{"formula": "LiPaCS", "sg": "R-3m", "xc": "r2SCAN shifted to the HSE06 gap", "n_⊥c (λ = 589 nm)": 3.73, "refractive index n_c at 589 nm": 3.31}
{"formula": "Rb2Ac2PaSe6", "sg": "C2/m", "xc": "r2SCAN+rVV10", "shortest Pa–Se distance [Å]": 2.88, "shortest Ac–Se distance [Å]": 3.10, "shortest Rb–Se distance [Å]": 3.46}
{"formula": "LaRhZn3", "sg": "P21/m", "xc": "r2SCAN", "heat of formation [eV/atom]": -0.46}
{"formula": "YZn4", "sg": "Cmcm", "xc": "r2SCAN", "heat of formation [eV/atom]": -0.36}
{"formula": "Pd4Pt3Ga", "sg": "C2/m", "xc": "r2SCAN", "modulus of rigidity (G) [GPa]": 46.4, "Young modulus [GPa]": 130, "Poisson's ratio": 0.40, "calculated density [g/cm^3]": 15, "B [GPa]": 213, "A^U": 2.0}
{"formula": "LaPd5As2", "sg": "Immm", "xc": "r2SCAN", "C11 [GPa]": 172, "C12 [GPa]": 87.2, "C13 [GPa]": 99.8, "C22 [GPa]": 242, "C23 [GPa]": 119, "C33 [GPa]": 188}
{"formula": "Fr3Cl2F", "sg": "P-3m1", "xc": "r2SCAN+rVV10", "mean Bader atomic volume of francium [Å^3]": 42.7, "mean Bader atomic volume of chlorine [Å^3]": 38.2, "mean Bader atomic volume of fluorine [Å^3]": 19.2}
{"formula": "Ru2Si", "sg": "Cm", "xc": "r2SCAN", "partial DOS of Ru 4d states at E_F per eV and Ru atom": 0.85, "partial DOS of Si 3p states at E_F per eV and Si atom": 0.11}
{"formula": "Ca3PdGa3Si2", "sg": "P-62m", "xc": "r2SCAN", "reflectance at 450 nm [%]": 54, "reflectance at 550 nm [%]": 58, "reflectance at 633 nm [%]": 54, "reflectance at 650 nm [%]": 53}
{"formula": "Ba2ZnGa3Sn4", "sg": "P-4m2", "xc": "r2SCAN", "ω_p [eV]": 4.80, "root-mean-square Fermi velocity [×10⁵ m/s]": 9.50, "ρ_0 × λ [×10⁻¹⁶ Ω m²]": 23.0, "ω_p,min [eV]": 1.29, "largest principal plasma frequency [eV]": 5.80, "ρλ along the most favorable axis [×10⁻¹⁶ Ω m²]": 16.2}
{"formula": "MnPaO5", "sg": "C2/c", "xc": "r2SCAN", "heat of formation [eV/atom]": -2.58}
{"formula": "SrAg2ZnGa", "sg": "Imm2", "xc": "r2SCAN", "Ga 4p electron count per atom (filled states)": 3.0, "DOS-weighted average of E − E_F over occupied Ga 4p states [eV]": -2.25}
{"formula": "Sc2Ni4ZnGa3", "sg": "P-4m2", "xc": "r2SCAN", "volume-normalized absorption cross section of a small nanosphere in water (400–700 nm) [μm²/μm³]": 18, "volume-normalized absorption cross section of a small nanosphere in water (700–1350 nm) [μm²/μm³]": 5.3}
{"formula": "Th2O(PO4)2", "sg": "Cmce", "xc": "r2SCAN + SOC", "valence-band spin splitting Δ_v [meV]": 0.00, "spin-splitting parameter α of the valence band [eV Å]": 0.00, "magnitude of the conduction-band spin splitting [meV]": 0.00, "CB spin-splitting coefficient α [eV Å]": 0.00}
{"formula": "YMg2ZnSn2", "sg": "Pmc21", "xc": "r2SCAN", "interband ε_2 at 0.5 eV": 51, "interband ε_2 at 0.75 eV": 31, "interband ε_2 at 1 eV": 25, "interband ε_2 at 1.25 eV": 28, "interband ε_2 at 1.5 eV": 27, "interband ε_2 at 2 eV": 27}
{"formula": "CsRb(NH2)2", "sg": "Pm", "xc": "r2SCAN+rVV10", "shortest N–H distance [Å]": 1.02, "shortest Cs–N distance [Å]": 3.02, "shortest Rb–N distance [Å]": 3.10}